cubic titanium (Ti) (Im-3m) by PBE (remark: doubtful: the cell is unstable against strain in DFT) → elastic constant C11 90.22 GPa, elastic constant C12 115.9 GPa, elastic constant C44 39.86 GPa